Computed values

formula  system  functional  remark  result
4H-SiC  complex formed by beryllium replacing silicon and titanium replacing silicon, 4H polytype, charge -1, spin 1/2, on the hexagonal site of Si and the quasi-cubic site of Si, about C1 symmetry, nucleus: C with 3 Si at 1.86 Å, with the most spin  DD-PBE0 on HSE06 geometries  -  ¹³C Fermi contact term a 62.9 MHz; b(¹³C) (where A∥ = a + 2b) 48.5 MHz; Voronoi atomic spin population ρ 0.522 electrons
cubic diamond (C)  beryllium–vacancy pair, charge +1, spin 1/2, about Cs symmetry, nucleus: C with 3 C at 1.51 to 1.53 Å and 1 Be at 1.95 Å, 2.67 Å from the atom with the most spin, mean of 2 alike  r2SCAN on HSE06 geometries  may not be the lowest state of this charge; in a test radical the isotropic part was over 25% off the all-electron value  ¹³C Fermi contact term a 23.8 MHz; b(¹³C) (where A∥ = a + 2b) 5.21 MHz